According to PBEsol+DMFT, TiAg3 (P63/mmc) (+2% biaxial strain in the (0001) plane) has a largest lasting moment of a d shell in the paramagnet of 0.887 μB, a largest instantaneous moment of a d shell of 1.866 μB and a mass enhancement of the quasiparticles of 1.683.

At the GGA-PBEsol level, Nb3MoAl2C2 (P3m1) shows an energy of formation of -0.5 eV/atom.

According to HSE, Zr2NiAg (Fm-3m) has a density of states within about 0.2 eV of the Fermi level of 1.064 states/eV per atom and a mean Fermi velocity of 3.674 10⁵ m/s.

According to HISS, TaWSiC3 (P3m1) has a density of states within about 0.2 eV of the Fermi level of 0.232 states/eV per atom.